First-principles data

Crystal; Space group; Case; Theory; Result
Ni3Sb; Pm-3m; -; HISS; lowest ω_opt(Γ) (< 0 if imaginary) 157.3 cm⁻¹
cubic Ba2ZnSn; Fm-3m; -; SevenNet-0 (machine-learned potential); lowest ω_opt(Γ) (< 0 if imaginary) 20.11 cm⁻¹
AsOF; P-1; at 2 GPa; SevenNet-l3i5+D3(BJ) (machine-learned potential); lowest ω_opt(Γ) (< 0 if imaginary) 96.29 cm⁻¹
monoclinic SbSeCl; C2/m; -; HSE06+D3; lowest ω_opt(Γ) (< 0 if imaginary) -40.70 cm⁻¹
orthorhombic Sr2CdSb2; Cmc2_1; -; r²SCAN; "lowest ω_opt(Γ) (< 0 if imaginary) 52.10 cm⁻¹; mean κ_lat (T = 300 K) 1.354 W/mK; Tr(κL)/3 at 300 K with zero isotopic mass variance 1.357 W/mK"
tetragonal HgHf2Ti; P4/mmm; fixed MgHf2Ti cell; HSE06; lowest ω_opt(Γ) (< 0 if imaginary) 53.32 cm⁻¹
rhombohedral TiTa4; R-3m; -; HSE06; lowest ω_opt(Γ) (< 0 if imaginary) 68.51 cm⁻¹
cubic TaFeNiAl; F-43m; fixed TaFeIrAl cell; r²SCAN; lowest ω_opt(Γ) (< 0 if imaginary) 169.1 cm⁻¹